When a complex of the hydrogen interstitial and zirconium on the lanthanum site in A-lanthanum oxide (charge 0, on the O site with 4 La at 2.37 to 2.45 Å, atom: O with 4 La at 2.31 to 2.58 Å and 3 O at 2.85 to 2.88 Å, part of the defect) is calculated with r2SCAN ΔSCF (remark: such values missed their lab check), the O 1s binding energy minus its site-averaged value in the defect-free lattice is -0.17 eV, the initial-state O 1s binding-energy shift with respect to the O site average in the pristine crystal is -0.30 eV and the final-state term of the O 1s CLS (referenced to the mean of all O sites in the defect-free bulk) is 0.13 eV.

We ran PBEsol ΔSCF on HSE06 geometries on an O atom (bonded to 2 Si at 1.69 to 1.74 Å, 1 Hf at 2.58 Å and 1 Zr at 2.61 Å; 3.3 Å from the defect's centre; 0.3 Å into the amorphous SiO2 from the interface) at an O vacancy with added Cl (charge +3; 0.5 Å into the amorphous SiO2 from the interface) in a stack of Hf0.5Zr0.5O2 (orthorhombic, (100) orientation) on SiO2 (amorphous) (remark: atoms' shifts narrowly missed their lab check; one small model of the interface; the alloy is an ordered stand-in; includes this model's interface dipole) and found that its chemical shift of the O 1s line relative to its mean in defect-free orthorhombic Hf0.5Zr0.5O2 is 2.94 eV, its O 1s initial-state shift relative to the mean line in orthorhombic-phase Hf0.5Zr0.5O2 without the defect is 2.08 eV and its final-state term of ΔE_B(O 1s) relative to the mean E_B inside defect-free orthorhombic Hf0.5Zr0.5O2 is 0.86 eV.

When an O atom (neighbours In at 2.05 Å (which has 5 O), In at 2.08 Å (5 O), In at 2.13 Å (6 O); 2.53 Å from the defect) at an O vacancy with one H 2.7 Å away (charge -1; as H on metal; the missing O was bonded to 1 Ga and 2 Zn; the metals nearest to the vacant site are Ga at 1.4 Å, Zn at 1.8 Å, Ga at 2.9 Å, Zn at 3.4 Å and Ga at 3.7 Å) in InGaZnO4 (amorphous, low density, 5.53 g/cm³) is calculated with r2SCAN ΔSCF (remark: not checked against measurements; a learned potential made the glass; metals trap two of the electrons, and in HSE06 such forms are almost never as stable as charge +1; without the cell's charged background, about 0.2 eV higher per unit of positive charge), the O 1s core-level binding energy shift relative to the O average in the defect-free film is -0.49 eV.

When an O atom (neighbours Zn at 1.89 Å (which has 4 O), Zn at 1.89 Å (4 O), In at 2.02 Å (5 O)) in amorphous phase of In-Ga-Zn-O with 1:3:6 cation stoichiometry (sample 7, generated by quenching, no defect introduced) is calculated with LAK ΔSCF on r2SCAN geometries (remark: not checked against measurements; a learned potential made the glass), the O 1s core-level binding energy shift relative to the O average in the defect-free film is -0.66 eV.

When an O atom (bonded to 3 Hf at 2.01 to 2.14 Å; 2.9 Å from the defect's centre; 2.4 Å into the amorphous HfO2 from the interface) at an O vacancy with added 2 H (charge 0; 0.6 Å into the amorphous HfO2 from the interface) in a stack of amorphous HfO2 on amorphous SiO2 is calculated with PBEsol ΔSCF on HSE06 geometries (remark: atoms' shifts narrowly missed their lab check; one small model of the interface; includes a wider rearrangement of the stack), the O 1s core-electron binding energy shift (ΔCEBE), zeroed at the interior average of the amorphous HfO2 film without the defect is -0.03 eV, the ΔE_init(O 1s) relative to the mean binding energy inside defect-free a-HfO2 is -0.08 eV and the O 1s final-state shift, referenced to the mean peak position in the interior of the pristine amorphous HfO2 is 0.05 eV.